Calculated properties

Q: What does rev-vdW-DF2 give for BCl on the (100) surface of rhodium?
A: The minimum adsorbate–surface B–Rh distance is 2.18 Å and the B-Cl bond length of the adsorbed species is 1.78 Å.